WTa$_2$ (001) surface (I4/mmm, No. 139), 19.5 Å slab | WC | work function: 4.07 eV